Calculated properties

crystal; space group; case; experiment; method; result
monoclinic InGa₅Se₂S₄; Cm; 2D sheet, N = 2 layers; -; HSE06+D3; "average distance from each atom to its closest neighbor 2.379 Å; vertical distance between the top and bottom atoms 13.01 Å; average interlayer spacing 8.104 Å"
Cd4STe3; Pmm2; Cl substituting for Te (site 2 of 2), 1 in 12; -; DFT (r2SCAN); energy of substitution 0.29 eV
tetragonal IrRhCoAl₃; P4mm; (1 1 0) face, film thickness 4.2 Å; -; DFT (r2SCAN); "spin polarization P close to the Fermi level -5.56 %; largest atomic spin magnetic moment 1.597 μB"
tetragonal LaRhBN; P4/nmm; (0 0 1) face, film thickness 14.9 Å; -; DFT (PBEsol); surface formation energy 1.04 J m⁻²
monoclinic Ag₈InGa₂; Cm; -; -; DFT (PBEsol); "near-Fermi-level density of states (DOS, window half-width ≈ 0.4 eV) 0.280 states/eV per atom; formation energy referenced to the C2/m phases of Ag₈In₃ and Ag₈Ga₃ 4.039 meV atom⁻¹"
ZrIrSi; Pnma; -; band gap = 0 eV (C37 (Co2Si type), a metal, no gap); hybrid DFT (HSE06); calculated band gap 0.00 eV
trigonal CsRbPtC₂; P3m1; Cs_Rb× center, 30-atom supercell; -; hybrid DFT (HSE06); "calculated largest eigenvalue gap in the neighborhood of the Fermi level 1.947 eV; calculated HOMO-LUMO gap 1.947 eV"
orthorhombic ZrInSn; Cmcm; V_In× center, 36-atom supercell; -; DFT (r2SCAN); near-Fermi-level density of states (DOS, window half-width ≈ 0.4 eV) 0.460 states/eV per atom
monoclinic TiNb₂C₂; C2/c; Zr_Ti center, 1 out of 6; -; DFT (PBEsol); energy of substitution 0.27 eV
orthorhombic TiTaIr₂Co₄; Pmm2; Ta_Ir× center (next to 6 Co, 2 Ir, 2 Ta and 2 Ti), 32-atom supercell; -; DFT (r2SCAN); near-Fermi-level density of states (DOS, window half-width ≈ 0.4 eV) 0.775 states/eV per atom
monoclinic MgNiP₂O₇; C2; S_O center (site 1 of 4), 1 out of 21; -; PBEsol+DMFT; "max. long-lived d moment (PM state) 1.894 μB; largest equal-time local magnetic moment of any d shell 1.922 μB"
monoclinic niobium diphosphide (NbP₂); C2/m; (1 1 0) face, film thickness 9.0 Å; -; DFT (r2SCAN); workfunction 5.08 eV